Calculated properties

r2SCAN+U+rVV10 run on Hg₃VO₂F₆ (C2/m) finished: in-plane hole mass = 9.0 mₑ, m_dh* = 8.2 mₑ, effective DOS N_v (T = 300 K) = 5.9e+20 cm⁻³, VB1–VB2 splitting in the spin channel of the VBM = 0.98 eV, energy distance to the opposite-spin VBM = 1.06 eV
r2SCAN+rVV10 run on C9H10EuN3O9 (P-1) finished: in-plane hole mass = 6.5 mₑ, m_dh* = 9.0 mₑ, effective DOS N_v (T = 300 K) = 6.8e+20 cm⁻³, VB1–VB2 splitting in the spin channel of the VBM = 0.06 eV, energy distance to the opposite-spin VBM = 0.01 eV
r2SCAN+rVV10 run on Cu(NO₃)₂ (cupric nitrate) (P1̄) finished: in-plane hole mass = 3.5 mₑ, m_dh* = 3.6 mₑ, effective DOS N_v (T = 300 K) = 1.7e+20 cm⁻³, VB1–VB2 splitting in the spin channel of the VBM = 0.98 eV, energy distance to the opposite-spin VBM = 0.34 eV
r2SCAN+rVV10 run on Np2SnCl8 (C2/m) finished: in-plane hole mass = 6.1 mₑ, m_dh* = 9.5 mₑ, effective DOS N_v (T = 300 K) = 7.3e+20 cm⁻³, VB1–VB2 splitting in the spin channel of the VBM = 0.00 eV, energy distance to the opposite-spin VBM = 1.31 eV